Crystal	Space group	Case	experimental value	Functional	Result
indium(III) nitride	P63mc, hexagonal	(11-21) slab	-	r2SCAN+rVV10	specific surface energy 1.95 J m⁻²
quartz-type germania	-	-	band gap = 6.6 eV (hexagonal, quartz type)	DFT-HSE06	computed E_g^dir 5.42 eV; computed band gap including spin-orbit coupling 5.37 eV
CrB-type nickel monoboride	-	(111) slab, sites: 1	-	RPA, on RPBE's structures	RPA adsorption energy of H -0.28 eV
Pt10Au3Zn3	P4/mmm, tetragonal	-	-	DFT-r2SCAN	crystallographic density D_x 18.54 g/cm3; energy above the lowest-energy combination of other phases 15 meV/atom; atomization energy per atom 4.73 eV atom⁻¹; N(E_F) 0.80 per eV per atom
Rb8Zn8Mo12O47(O2)	P1, triclinic	-	-	DFT-r2SCAN	self-trapping energy for holes 1.31 eV; depth of the in-gap state of the self-trapped hole 2.70 eV
CsHf8N10	P21/m, monoclinic	-	-	r2SCAN+rVV10	crystallographic density D_x 10.32 g/cm3; atomization energy per atom 7.22 eV atom⁻¹; N(E_F) 0.14 per eV per atom
Cu7GaAl6O14	C2/m	-	-	DFT-r2SCAN	modulus of rigidity 85 GPa; Young's modulus E 221 GPa
Zr2TiSi2	P4/mbm, tetragonal	-	-	DFT-r2SCAN	ΔE_f -0.90 eV atom⁻¹
ScZrN2	P4/mmm	(001) surface	-	DFT-r2SCAN	specific surface energy 1.56 J m⁻²
Ta3SiTe6	Pnma, orthorhombic	-	-	DFT-HSE06	computed VBM–CBM gap 0.00 eV
Pt3AgSn4	P63/mmc	-	-	DFT-r2SCAN	crystallographic density D_x 11.58 g/cm3; energy above the lowest-energy combination of other phases 51 meV/atom; atomization energy per atom 4.54 eV atom⁻¹; N(E_F) 0.35 per eV per atom
CsRb3InHf2ZrSbO12	P3m1, trigonal	-	-	r2SCAN for the defects, against the other code's G0W0 band edges	p-type doping limit above the G0W0 VBM 2.68 eV; n-type dopability limit E_C − E_F (E_C from one-shot GW) 2.50 eV